Calculated properties

## saddle point for the gas-phase Ti(OH)Br3 + H2O → Ti(OH)2Br2 + HBr protonolysis reaction, reaction path with spin multiplicity 1
ωB97X-D3(BJ) results
Ti-Br distance (breaking bond): 3.01 Å
Ti-Br Mayer bond order (breaking bond): 0.36
H-O distance (breaking bond): 1.30 Å
H-O Mayer bond order (breaking bond): 0.30
Ti-O distance (forming bond): 1.90 Å
Ti-O Mayer bond order (forming bond): 0.77